Relaxed structures from a DFT study of these cases:
- a C vacancy with added H near the interface of SiO2 on the polar faces of 4H-SiC
- a C vacancy near the interface of SiO2 on the polar faces of 4H-SiC

They can include metastable forms and reference structures, such as a clean host or a free molecule. Learned potentials proposed many of the starting structures, and made any amorphous part.

A periodic cell (C90H9O63Si120, charge -1), relaxed in r2SCAN:
282
Lattice="11.0972 0 0 -0.4268 11.089 0 -0.8096 0.6209 25.9901" pbc="T T T"
C 4.059 4.63 0.487
C 4.926 1.628 0.62
C 3.167 7.62 0.603
C 10.844 0.102 0.736
C 7.955 1.031 0.711
C 1.879 2.374 0.727
C 7.028 3.882 0.749
C 0.966 5.294 0.701
C 6.154 6.857 0.675
C 8.271 9.019 0.679
C 2.312 10.552 0.728
C 10.005 3.043 0.756
C 9.176 6.059 0.792
C 0.177 8.281 0.776
C 5.299 9.808 0.756
Si 2.749 5.849 1.147
Si 3.619 2.891 1.21
Si 6.592 2.167 1.322
Si 5.736 5.125 1.274
Si 7.849 7.314 1.334
Si 4.874 8.079 1.313
Si 1.89 8.811 1.319
Si 7.028 10.312 1.253
Si 4.029 11.034 1.336
Si 1.452 0.653 1.352
Si 0.598 3.57 1.355
Si 8.731 4.309 1.368
Si -0.231 6.578 1.412
Si 9.977 9.491 1.358
Si 9.626 1.356 1.472
C 3.613 2.893 3.128
C 2.746 5.841 3.091
C 1.46 0.659 3.227
C 6.591 2.143 3.204
C 0.608 3.599 3.225
C 8.731 4.349 3.235
C 5.727 5.108 3.166
C 7.871 7.314 3.213
C 4.876 8.065 3.192
C 1.899 8.798 3.203
C 9.994 9.513 3.236
C 7.029 10.304 3.17
C 4.03 11.027 3.21
C 9.596 1.378 3.303
C -0.227 6.565 3.262
Si 6.165 0.422 3.84
Si 3.176 1.168 3.823
Si 5.308 3.383 3.809
Si 2.327 4.126 3.78
Si 7.437 5.588 3.837
Si 4.445 6.335 3.803
Si 1.492 7.066 3.829
Si 6.587 8.564 3.825
Si 3.601 9.297 3.843
Si 0.204 1.887 3.898
Si 8.296 2.626 3.868
Si 10.44 4.836 3.869
Si 9.578 7.796 3.874
Si 0.613 10.017 3.86
Si 8.721 10.743 3.884
C 6.163 0.414 5.729
C 3.174 1.164 5.712
C 8.297 2.627 5.742
C 5.311 3.381 5.696
C 2.323 4.134 5.668
C 10.44 4.842 5.743
C 7.445 5.591 5.723
C 4.453 6.338 5.705
C 1.49 7.067 5.72
C 6.587 8.561 5.723
C 3.602 9.293 5.731
C 0.616 10.017 5.749
C 0.195 1.888 5.77
C 9.583 7.799 5.754
C 8.719 10.748 5.764
Si 6.583 2.141 6.349
Si 3.59 2.905 6.302
Si 5.732 5.105 6.341
Si 1.478 0.656 6.381
Si 9.573 1.39 6.38
Si 0.638 3.622 6.358
Si 8.73 4.355 6.36
Si 2.759 5.836 6.358
Si -0.216 6.567 6.36
Si 7.863 7.32 6.358
Si 4.88 8.062 6.365
Si 1.904 8.786 6.377
Si 10.007 9.523 6.392
Si 7.007 10.277 6.391
Si 4.024 11.018 6.36
C 3.569 2.922 8.14
C 6.579 2.142 8.22
C 0.647 3.615 8.231
C 8.743 4.352 8.234
C 5.74 5.11 8.214
C -0.205 6.567 8.234
C 7.865 7.328 8.233
C 4.014 11.015 8.245
C 1.474 0.649 8.26
C 9.566 1.386 8.254
C 2.764 5.832 8.251
C 4.884 8.066 8.261
C 1.906 8.778 8.264
C 10.008 9.526 8.274
C 7.002 10.286 8.283
Si 4.828 1.698 8.801
Si 10.054 3.098 8.85
Si 7.006 3.864 8.835
Si 9.171 6.106 8.826
Si 7.846 0.934 8.921
Si 1.924 2.38 8.89
Si 4.047 4.591 8.886
Si 1.069 5.324 8.9
Si 6.163 6.828 8.888
Si 3.189 7.543 8.915
Si 0.198 8.284 8.898
Si 8.287 9.048 8.903
Si 5.287 9.803 8.925
Si 2.321 10.503 8.91
Si -0.667 11.26 8.906
C 10.116 3.079 10.714
C 7.069 3.902 10.682
C 9.191 6.121 10.676
C 7.819 0.962 10.839
C 2.027 2.317 10.771
C 4.123 4.5 10.765
C 1.09 5.301 10.811
C 6.173 6.842 10.789
C 3.203 7.5 10.827
C 0.185 8.259 10.788
C 8.278 9.056 10.797
C 5.264 9.834 10.835
C 2.269 10.43 10.796
C -0.684 11.26 10.8
Si 4.235 2.261 10.957
Si 8.797 4.355 11.112
Si 1.485 0.65 11.398
Si 0.733 3.556 11.443
Si 5.785 5.078 11.38
Si 2.828 5.714 11.446
Si -0.227 6.528 11.397
Si 7.891 7.298 11.387
Si 1.89 8.732 11.421
Si 10.009 9.527 11.393
Si 6.987 10.306 11.444
Si 9.576 1.428 11.452
Si 6.571 2.291 11.525
Si 4.891 8.068 11.463
Si 3.892 11.02 11.543
H 3.514 3.085 12.782
C 8.776 4.319 12.839
C 1.506 0.658 13.282
C 5.834 5.059 13.292
C -0.259 6.513 13.303
C 7.918 7.26 13.287
C 1.888 8.765 13.303
C 10.023 9.54 13.265
C 7.022 10.274 13.338
C 9.605 1.436 13.434
C 0.613 3.595 13.421
C 2.807 5.803 13.378
C 4.925 8.037 13.413
C 6.66 2.185 13.481
C 4.015 10.944 13.473
Si 7.669 5.424 13.804
C 3.603 2.924 13.873
Si 8.396 2.869 13.918
Si 10.238 4.772 13.854
Si 4.568 6.277 13.933
Si 1.45 7.041 13.897
Si 9.615 7.795 13.851
Si 0.624 10.018 13.889
Si 8.738 10.765 13.93
Si 6.175 0.418 13.99
Si 0.249 1.849 13.993
Si 6.669 8.513 13.962
Si 3.174 1.101 14.07
Si 5.414 3.423 14.104
Si 3.564 9.19 14.056
Si 2.229 4.198 14.179
C 8.78 4.413 15.164
H 1.304 7.116 15.347
O 9.546 7.931 15.488
O 0.619 10.163 15.548
O 6.051 0.407 15.614
O 4.772 6.176 15.579
O 6.991 8.549 15.603
O 8.738 10.506 15.569
O 2.947 0.888 15.691
O 0.431 1.633 15.666
O 5.686 3.701 15.718
O 3.314 8.904 15.675
O 1.837 4.561 15.751
Si 8.49 8.993 16.13
H 8.765 4.469 16.249
Si 1.483 0.484 16.253
Si 5.188 4.968 16.584
H 10.404 1.796 17.092
Si 3.079 8.25 17.142
Si 6.219 0.749 17.162
Si 2.362 5.155 17.162
O 2.426 6.766 17.19
O 7.455 1.774 17.319
O 3.845 4.551 17.393
O 8.738 8.948 17.707
O 4.891 1.479 17.761
O 6.205 5.399 17.761
O 4.548 8.179 17.806
O 6.071 10.421 17.915
O 1.142 11.489 17.863
O 10.028 1.601 17.964
O 2.115 9.133 18.102
Si 8.595 2.17 18.386
O 1.495 4.602 18.413
O 8.658 3.792 18.543
O 8.92 6.486 18.727
Si 5.563 9.076 18.664
Si 8.371 7.996 18.954
Si 1.461 10.331 18.969
O 6.764 8.086 19.095
Si 4.556 2.228 19.159
O 2.988 2.594 19.304
Si 5.85 5.076 19.341
O 5.471 3.509 19.441
Si 8.671 5.086 19.515
Si 1.882 3.69 19.701
O 0.056 9.988 19.677
O 8.161 1.448 19.773
H 4.793 5.933 19.87
O 4.808 9.552 19.999
O 0.528 2.98 20.241
O 7.212 5.248 20.206
O 2.478 10.705 20.199
O 4.972 1.169 20.301
O 9.029 8.593 20.293
O 9.797 4.867 20.648
Si 4.036 10.779 20.684
Si 10.075 9.69 20.836
O 2.441 4.623 20.935
Si 8.658 1.169 21.277
Si -0.531 3.604 21.313
O 9.249 10.994 21.323
O 9.497 2.484 21.735
O 1.042 6.696 21.752
O -0.249 9.028 22.096
O 7.338 0.93 22.202
Si 1.636 5.249 22.2
O 4.5 10.676 22.234
O 0.385 4.229 22.52
Si 0.181 7.633 22.757
Si 5.614 11.527 23.065
O 9.948 6.79 23.185
O 2.509 5.531 23.53
O 5.223 1.585 23.822
O 1.13 7.909 24.045
O 8.82 4.451 24.074
O 4.08 3.7 24.195
O 3.93 8.174 24.245
O 2.618 1.571 24.336
O 9.766 2.027 24.298
O 5.075 5.984 24.29
O 6.669 8.246 24.252
O 2.377 10.106 24.305
O 8.7 10.371 24.308
O 6.154 10.652 24.297
O -0.007 11.231 24.307
Si 9.575 5.868 24.453
Si 3.673 5.176 24.604
Si 4.063 2.206 24.732
Si 5.316 7.508 24.8
Si 2.436 8.554 24.75
Si 7.31 9.666 24.82
Si 1.493 11.31 24.879
Si 9.627 11.619 24.867
Si 8.792 3.113 25.024
O 7.444 2.127 25.299
O -0.106 5.659 25.261
O 8.531 6.754 25.33
H 0.988 3.005 25.621
H 6.252 4.493 25.645
H -0.655 8.857 25.671
H 4.46 10.437 25.654

A periodic cell (C90H9O63Si120, charge -3), relaxed in r2SCAN:
282
Lattice="11.0972 0 0 -0.4268 11.089 0 -0.8096 0.6209 25.9901" pbc="T T T"
C 4.056 4.633 0.489
C 4.925 1.632 0.622
C 3.165 7.624 0.606
C 10.843 0.107 0.738
C 7.954 1.037 0.714
C 1.879 2.38 0.729
C 0.966 5.298 0.705
C 6.152 6.861 0.676
C 8.269 9.025 0.679
C 2.311 10.559 0.732
C 10.005 3.049 0.755
C 7.025 3.887 0.751
C 9.174 6.064 0.791
C 0.175 8.287 0.776
C 5.298 9.812 0.758
Si 3.618 2.895 1.221
Si 2.747 5.853 1.16
Si 6.591 2.171 1.334
Si 5.733 5.128 1.285
Si 7.846 7.319 1.341
Si 4.872 8.083 1.323
Si 1.888 8.816 1.328
Si 7.026 10.318 1.265
Si 4.03 11.038 1.347
Si 1.45 0.661 1.363
Si 0.597 3.574 1.365
Si 8.729 4.314 1.374
Si -0.232 6.582 1.418
Si 9.976 9.497 1.365
Si 9.627 1.361 1.479
C 3.613 2.894 3.132
C 2.743 5.843 3.095
C 1.46 0.663 3.23
C 6.589 2.145 3.207
C 0.607 3.604 3.228
C 8.728 4.351 3.234
C 5.723 5.11 3.169
C 7.869 7.316 3.212
C 4.873 8.067 3.195
C 1.898 8.802 3.203
C 9.992 9.518 3.236
C 7.028 10.305 3.173
C 4.029 11.03 3.213
C 9.595 1.383 3.305
C -0.231 6.57 3.26
Si 3.177 1.17 3.841
Si 5.306 3.382 3.826
Si 2.327 4.125 3.796
Si 7.434 5.589 3.845
Si 4.442 6.336 3.813
Si 1.487 7.07 3.837
Si 6.585 8.566 3.834
Si 6.164 0.424 3.85
Si 0.203 1.891 3.906
Si 8.293 2.628 3.878
Si 10.436 4.841 3.875
Si 9.575 7.801 3.881
Si 3.599 9.301 3.853
Si 0.613 10.02 3.869
Si 8.719 10.747 3.892
C 6.165 0.41 5.731
C 3.177 1.164 5.721
C 8.297 2.627 5.744
C 5.309 3.375 5.705
C 2.325 4.13 5.677
C 10.434 4.847 5.74
C 7.44 5.591 5.721
C 4.448 6.335 5.705
C 1.484 7.071 5.717
C 6.584 8.559 5.724
C 3.601 9.292 5.734
C 0.615 10.02 5.749
C 0.197 1.89 5.769
C 9.577 7.803 5.753
C 8.718 10.749 5.764
Si 3.592 2.901 6.348
Si 1.481 0.659 6.396
Si 9.577 1.393 6.39
Si 6.582 2.136 6.368
Si 0.634 3.628 6.369
Si 8.724 4.356 6.37
Si 5.728 5.1 6.355
Si 2.75 5.837 6.369
Si -0.221 6.571 6.368
Si 7.859 7.319 6.367
Si 4.876 8.056 6.376
Si 1.901 8.79 6.388
Si 10.007 9.527 6.401
Si 7.007 10.275 6.401
Si 4.027 11.017 6.381
C 6.585 2.129 8.226
C 3.573 2.917 8.178
C 0.635 3.631 8.223
C 8.731 4.354 8.232
C 5.734 5.101 8.213
C 2.745 5.84 8.241
C -0.218 6.577 8.233
C 7.857 7.327 8.233
C 1.482 0.654 8.26
C 9.577 1.388 8.253
C 4.881 8.054 8.261
C 1.904 8.787 8.266
C 10.008 9.531 8.274
C 7.007 10.279 8.284
C 4.025 11.008 8.251
Si 6.991 3.852 8.847
Si 9.161 6.106 8.832
Si 7.865 0.926 8.929
Si 4.837 1.689 8.862
Si 1.901 2.398 8.929
Si 10.047 3.107 8.859
Si 4.027 4.613 8.924
Si 1.058 5.333 8.9
Si 6.156 6.81 8.903
Si 3.181 7.544 8.927
Si 0.197 8.293 8.903
Si 8.291 9.043 8.909
Si 5.293 9.784 8.933
Si 2.331 10.516 8.923
Si -0.651 11.266 8.919
C 1.808 2.347 10.737
C 10.049 3.105 10.713
C 7.026 3.861 10.688
C 4.088 4.719 10.728
C 9.175 6.117 10.678
C 7.907 0.92 10.832
C 1.06 5.327 10.804
C 6.194 6.817 10.797
C 3.176 7.556 10.831
C 0.187 8.274 10.789
C 8.294 9.04 10.798
C 5.307 9.748 10.828
C 2.307 10.474 10.801
C -0.658 11.242 10.806
Si 4.419 2.082 11.071
Si 8.741 4.351 11.113
Si 1.505 0.692 11.388
Si 9.61 1.42 11.435
Si 0.671 3.577 11.421
Si 5.745 5.056 11.369
Si 2.801 5.773 11.428
Si -0.24 6.54 11.389
Si 7.888 7.293 11.386
Si 1.892 8.784 11.416
Si 10.013 9.531 11.39
Si 7.008 10.284 11.431
Si 6.618 2.175 11.514
Si 4.899 8.032 11.451
Si 4.004 10.973 11.535
H 3.514 3.061 12.777
C 8.753 4.329 12.842
C 1.507 0.672 13.282
C 5.817 5.056 13.292
C -0.27 6.525 13.302
C 7.911 7.262 13.292
C 1.881 8.784 13.304
C 10.021 9.545 13.268
C 7.027 10.267 13.331
C 9.609 1.442 13.431
C 0.586 3.615 13.419
C 2.784 5.829 13.376
C 4.921 8.029 13.413
C 6.669 2.172 13.493
C 4.026 10.933 13.485
Si 10.22 4.782 13.849
Si 7.646 5.425 13.804
Si 9.607 7.801 13.846
Si 8.388 2.871 13.914
C 3.573 2.95 13.886
Si 4.548 6.272 13.92
Si 1.438 7.06 13.892
Si 0.623 10.036 13.88
Si 8.737 10.773 13.919
Si 6.177 0.413 13.973
Si 3.182 1.115 14.039
Si 0.249 1.866 13.982
Si 6.661 8.512 13.952
Si 3.563 9.196 14.044
Si 5.394 3.411 14.07
Si 2.213 4.212 14.156
C 8.771 4.423 15.165
H 1.283 7.149 15.344
O 9.54 7.937 15.491
O 0.614 10.173 15.549
O 6.071 0.383 15.615
O 4.745 6.168 15.578
O 6.982 8.554 15.605
O 8.731 10.516 15.568
O 2.958 0.888 15.677
O 0.433 1.647 15.67
O 5.674 3.684 15.705
O 1.806 4.589 15.744
O 3.315 8.9 15.676
Si 8.482 9.002 16.114
Si 1.494 0.498 16.229
H 8.765 4.482 16.251
Si 5.171 4.948 16.556
Si 6.213 0.749 17.148
H 10.404 1.774 17.063
Si 2.354 5.157 17.144
Si 3.078 8.248 17.132
O 2.428 6.767 17.215
O 7.437 1.786 17.332
O 3.833 4.539 17.389
O 6.191 5.385 17.742
O 8.729 8.958 17.701
O 4.881 1.477 17.755
O 4.543 8.186 17.815
O 10.025 1.605 17.943
O 6.066 10.436 17.937
O 1.151 11.498 17.851
O 2.115 9.131 18.105
Si 8.597 2.172 18.373
O 1.492 4.607 18.411
O 8.665 3.793 18.551
O 8.915 6.491 18.73
Si 5.559 9.083 18.664
Si 8.367 8.006 18.941
Si 1.464 10.341 18.95
Si 4.548 2.227 19.147
O 6.761 8.092 19.101
O 2.98 2.591 19.313
Si 5.836 5.074 19.316
O 5.458 3.509 19.444
Si 8.659 5.091 19.512
Si 1.877 3.696 19.693
O 0.06 10.004 19.674
O 8.175 1.451 19.769
H 4.782 5.933 19.851
O 4.81 9.55 20.011
O 0.518 2.993 20.238
O 7.194 5.251 20.19
O 2.478 10.71 20.192
O 4.971 1.172 20.294
O 9.032 8.6 20.282
O 9.777 4.875 20.658
Si 4.034 10.783 20.678
Si 10.079 9.695 20.826
O 2.437 4.623 20.935
Si 8.66 1.171 21.273
Si -0.539 3.613 21.31
O 9.25 10.995 21.324
O 9.498 2.486 21.737
O 1.04 6.696 21.751
O -0.249 9.027 22.087
O 7.334 0.935 22.194
Si 1.635 5.249 22.201
O 4.494 10.689 22.232
O 0.38 4.233 22.517
Si 0.181 7.635 22.758
Si 5.61 11.537 23.064
O 9.948 6.794 23.185
O 2.507 5.53 23.53
O 5.22 1.596 23.818
O 1.133 7.915 24.039
O 8.827 4.452 24.069
O 4.077 3.705 24.193
O 3.926 8.182 24.245
O 6.661 8.255 24.25
O 2.62 1.573 24.334
O 9.763 2.03 24.298
O 5.067 5.992 24.286
O 2.371 10.11 24.306
O 8.696 10.38 24.305
O 6.153 10.659 24.289
O -0.008 11.238 24.307
Si 9.575 5.871 24.457
Si 3.669 5.179 24.614
Si 4.062 2.212 24.741
Si 5.311 7.514 24.808
Si 2.435 8.56 24.76
Si 7.306 9.674 24.826
Si 1.491 11.316 24.889
Si 9.626 11.623 24.875
Si 8.792 3.118 25.031
O 7.441 2.137 25.296
O -0.105 5.671 25.259
O 8.523 6.754 25.326
H 0.989 3.012 25.624
H 6.248 4.496 25.647
H -0.657 8.865 25.672
H 4.459 10.442 25.657

A periodic cell (C90H9O63Si120, net moment 1 μB), relaxed in r2SCAN:
282
Lattice="11.0972 0 0 -0.4268 11.089 0 -0.8096 0.6209 25.9901" pbc="T T T"
C 4.057 4.633 0.485
C 4.923 1.631 0.619
C 3.167 7.624 0.602
C 10.841 0.105 0.736
C 7.952 1.033 0.709
C 1.877 2.377 0.725
C 7.026 3.885 0.749
C 0.964 5.297 0.699
C 6.153 6.861 0.674
C 8.27 9.021 0.679
C 2.31 10.555 0.727
C 10.002 3.045 0.755
C 9.175 6.061 0.792
C 0.175 8.284 0.777
C 5.297 9.811 0.756
Si 2.747 5.853 1.14
Si 3.617 2.894 1.204
Si 7.027 10.315 1.247
Si 1.45 0.656 1.346
Si 6.589 2.169 1.317
Si 0.594 3.572 1.348
Si 5.734 5.128 1.268
Si 7.847 7.317 1.331
Si 4.872 8.082 1.308
Si 1.889 8.814 1.315
Si 4.027 11.037 1.33
Si 8.729 4.311 1.364
Si -0.233 6.58 1.409
Si 9.976 9.494 1.354
Si 9.624 1.358 1.468
C 3.61 2.896 3.127
C 2.744 5.846 3.089
C 1.457 0.662 3.226
C 6.589 2.146 3.203
C 0.604 3.602 3.224
C 8.728 4.351 3.236
C 5.725 5.112 3.166
C 7.869 7.316 3.214
C 4.874 8.069 3.193
C 1.898 8.802 3.203
C 9.992 9.516 3.236
C 7.027 10.306 3.169
C 4.029 11.03 3.209
C 9.593 1.381 3.303
C -0.229 6.568 3.263
Si 6.164 0.425 3.833
Si 3.174 1.171 3.814
Si 5.306 3.386 3.801
Si 2.323 4.131 3.769
Si 7.434 5.591 3.831
Si 4.443 6.338 3.796
Si 1.49 7.07 3.823
Si 6.586 8.567 3.819
Si 3.6 9.301 3.837
Si 0.201 1.89 3.891
Si 8.293 2.628 3.863
Si 10.437 4.839 3.863
Si 9.576 7.799 3.869
Si 0.611 10.02 3.853
Si 8.719 10.746 3.879
C 6.162 0.416 5.728
C 3.171 1.167 5.708
C 8.294 2.629 5.744
C 5.308 3.384 5.693
C 2.317 4.141 5.661
C 10.435 4.846 5.743
C 7.443 5.593 5.723
C 4.451 6.342 5.704
C 1.487 7.072 5.721
C 6.586 8.563 5.723
C 3.601 9.298 5.733
C 0.615 10.02 5.749
C 0.192 1.891 5.769
C 9.581 7.802 5.754
C 8.717 10.75 5.764
Si 6.579 2.143 6.34
Si 3.584 2.912 6.278
Si 0.633 3.626 6.346
Si 5.731 5.108 6.33
Si 2.756 5.841 6.347
Si 1.474 0.658 6.37
Si 9.57 1.391 6.374
Si 8.726 4.357 6.356
Si -0.218 6.571 6.354
Si 7.862 7.323 6.352
Si 4.879 8.066 6.358
Si 1.903 8.791 6.371
Si 10.006 9.525 6.385
Si 7.006 10.278 6.384
Si 4.024 11.024 6.352
C 3.557 2.934 8.116
C 6.571 2.143 8.224
C 0.64 3.62 8.228
C 8.738 4.351 8.239
C 5.739 5.112 8.214
C 2.761 5.839 8.249
C -0.206 6.569 8.235
C 7.864 7.329 8.233
C 4.015 11.026 8.25
C 1.472 0.651 8.258
C 9.562 1.387 8.255
C 4.884 8.071 8.262
C 1.908 8.784 8.267
C 10.008 9.527 8.274
C 7.002 10.286 8.285
Si 4.811 1.718 8.781
Si 10.05 3.097 8.844
Si 7.001 3.861 8.828
Si 9.169 6.107 8.822
Si 7.844 0.931 8.914
Si 1.914 2.385 8.858
Si 4.042 4.599 8.854
Si 1.066 5.329 8.893
Si 6.164 6.83 8.882
Si 3.191 7.548 8.909
Si 0.199 8.288 8.893
Si 8.289 9.047 8.899
Si 5.29 9.807 8.918
Si 2.326 10.51 8.901
Si -0.669 11.26 8.9
C 10.124 3.07 10.714
C 7.046 3.865 10.687
C 9.188 6.109 10.676
C 7.823 0.948 10.843
C 2.048 2.318 10.762
C 4.123 4.47 10.76
C 1.09 5.3 10.809
C 6.173 6.828 10.788
C 3.212 7.491 10.826
C 0.198 8.265 10.787
C 8.287 9.047 10.798
C 5.279 9.831 10.837
C 2.308 10.457 10.798
C -0.671 11.259 10.8
Si 4.107 2.398 10.906
Si 8.798 4.341 11.111
Si 1.497 0.645 11.406
Si 0.73 3.565 11.45
Si 5.792 5.067 11.389
Si -0.226 6.529 11.397
Si 7.895 7.289 11.389
Si 1.905 8.733 11.424
Si 10.017 9.524 11.396
Si 9.591 1.423 11.461
Si 2.817 5.714 11.454
Si 4.897 8.055 11.471
Si 7.005 10.289 11.453
Si 6.617 2.253 11.559
Si 3.935 10.983 11.573
H 3.521 3.074 12.803
C 8.773 4.311 12.837
C 1.513 0.658 13.283
C 5.833 5.051 13.292
C -0.257 6.51 13.303
C 7.92 7.253 13.288
C 1.895 8.766 13.301
C 10.028 9.536 13.265
C 7.029 10.266 13.343
C 9.608 1.431 13.44
C 0.615 3.593 13.42
C 2.809 5.799 13.379
C 4.929 8.034 13.415
C 6.652 2.175 13.481
C 4.024 10.951 13.474
Si 7.67 5.419 13.806
C 3.602 2.923 13.895
Si 8.404 2.866 13.925
Si 10.238 4.77 13.853
Si 4.571 6.274 13.94
Si 1.451 7.04 13.9
Si 9.617 7.792 13.856
Si 0.627 10.016 13.894
Si 8.745 10.756 13.94
Si 6.186 0.406 14.007
Si 0.254 1.847 14.002
Si 6.675 8.505 13.971
Si 3.175 1.1 14.087
Si 5.412 3.422 14.122
Si 3.566 9.181 14.065
Si 2.225 4.2 14.193
C 8.779 4.407 15.162
H 1.309 7.121 15.348
O 9.548 7.925 15.49
O 0.618 10.162 15.547
O 6.052 0.406 15.622
O 4.783 6.172 15.577
O 6.997 8.542 15.606
O 8.742 10.497 15.574
O 2.952 0.868 15.698
O 0.444 1.634 15.667
O 5.703 3.704 15.723
O 3.317 8.905 15.676
O 1.819 4.572 15.752
Si 8.495 8.985 16.143
H 8.764 4.458 16.248
Si 1.484 0.478 16.267
Si 5.19 4.967 16.595
H 10.415 1.814 17.122
Si 6.226 0.744 17.177
Si 2.357 5.156 17.169
O 2.432 6.766 17.183
Si 3.084 8.251 17.152
O 7.463 1.77 17.315
O 3.838 4.539 17.374
O 8.743 8.94 17.716
O 4.896 1.471 17.768
O 6.201 5.403 17.769
O 4.556 8.18 17.801
O 6.084 10.412 17.913
O 1.14 11.486 17.871
O 10.027 1.588 17.978
O 2.117 9.137 18.1
Si 8.595 2.168 18.395
O 1.494 4.601 18.416
O 8.661 3.791 18.536
O 8.92 6.479 18.726
Si 5.569 9.073 18.671
Si 8.374 7.988 18.966
Si 1.459 10.326 18.981
O 6.766 8.08 19.1
Si 4.555 2.224 19.166
O 2.987 2.593 19.297
O 5.471 3.506 19.434
Si 5.853 5.072 19.353
Si 8.676 5.08 19.518
Si 1.882 3.687 19.707
O 0.052 9.978 19.675
O 8.149 1.449 19.777
H 4.794 5.928 19.882
O 4.804 9.554 19.995
O 0.529 2.973 20.243
O 7.218 5.239 20.21
O 2.475 10.7 20.208
O 4.966 1.168 20.31
O 9.031 8.583 20.302
O 9.803 4.861 20.646
Si 4.034 10.776 20.693
Si 10.074 9.687 20.841
O 2.442 4.623 20.935
Si 8.655 1.166 21.28
Si -0.528 3.598 21.316
O 9.245 10.992 21.317
O 9.496 2.48 21.735
O 1.04 6.696 21.752
O -0.246 9.031 22.101
O 7.337 0.926 22.207
Si 1.635 5.249 22.2
O 4.503 10.667 22.239
O 0.387 4.226 22.522
Si 0.181 7.633 22.758
Si 5.613 11.525 23.069
O 9.947 6.792 23.184
O 2.509 5.533 23.53
O 5.219 1.583 23.82
O 1.129 7.908 24.047
O 8.815 4.455 24.074
O 4.084 3.702 24.195
O 3.93 8.178 24.245
O 2.614 1.577 24.336
O 9.762 2.03 24.297
O 5.076 5.986 24.291
O 6.67 8.247 24.251
O 2.377 10.109 24.303
O 8.7 10.372 24.308
O 6.152 10.655 24.306
O -0.009 11.234 24.306
Si 9.573 5.87 24.451
Si 3.674 5.179 24.6
Si 4.061 2.208 24.728
Si 2.436 8.557 24.746
Si 5.316 7.511 24.797
Si 7.31 9.667 24.818
Si 1.491 11.313 24.875
Si 9.625 11.621 24.863
Si 8.788 3.116 25.021
O 7.44 2.13 25.299
O -0.109 5.659 25.261
O 8.531 6.758 25.332
H 0.986 3.008 25.62
H 6.249 4.496 25.644
H -0.656 8.86 25.672
H 4.458 10.439 25.654
